Formula	Symmetry	System	Functional	Remark	Highest zone-center phonon [cm-1]
NiAu3	P4/mmm	-1.5% biaxial strain in the (001) plane	DFT-r2SCAN	without LO-TO splitting	212
In₃MgBa₂	Cm, #8	at 1.5 GPa	DFT-PBEsol	without LO-TO splitting	228
ZnHgMgSe₃	P3m1, #156	-	DFT-HSE06	without LO-TO splitting	295
VTiZr₂N₄	P3m1, #156	-	DFT-PBEsol	without LO-TO splitting	673
In₃Al₃Ru₄Mn₂	I4/mmm, #139	on the lattice of Mn2Fe4Al3In3	DFT-PBEsol	doubtful: it relaxed to a cell whose proportions differ from the given one's by over 8%; without LO-TO splitting	332
Co₂TaB₂	I4/mmm, #139	-0.75% biaxial strain in the (110) plane	SevenNet-l3i5 (machine-learned potential)	without LO-TO splitting	823
ordered Ge₀.₅Si₁.₅C₃	Cm, #8	at 15 GPa	DFT-PBEsol	without LO-TO splitting	1133
Ge2C	I-4m2	-	DFT-r2SCAN	without LO-TO splitting	650
ordered In₀.₇₅Ga₀.₂₅As	P4̄m2, #115	-	DFT (LDA)	without LO-TO splitting	246
Al₂PdAgTa₂	C2/m, #12	-	DFT-HSE06	without LO-TO splitting	470
TiCsO₆Cl	P312, #149	-	DFT-PBEsol	without LO-TO splitting	741
Cd₄ZnS₂Se₃	R3m, #160	-	DFT-PBEsol	without LO-TO splitting	291
Fe₃Ge	Pm3̄m, #221	-3% uniaxial strain along [111]	DFT-HSE06	without LO-TO splitting	306
WNbSiC₃	P3m1, #156	-0.8% biaxial strain in the (10-10) plane	PET-OMat-S (machine-learned potential)	without LO-TO splitting	726
Ga3AlN4	R3m	-	GFN1-xTB (tight binding)	without LO-TO splitting	526
InCuAuZr	F4̄3m, #216	-	HSE03	without LO-TO splitting	160